First-principles data

a-HfO₂ (6.7 OH/nm²), reaction MoCp2H2 → MoH(C5H5)2* + H* (MoCp2H2 = bis(cyclopentadienyl)dihydridomolybdenum), 1.19 nm² supercell
functional: HSE06-D3(BJ)//r2SCAN+rVV10
remark: not checked against measurements; one patch of a glass that a learned potential made
energy of the adsorbed products relative to the separated reactants: 0.09 eV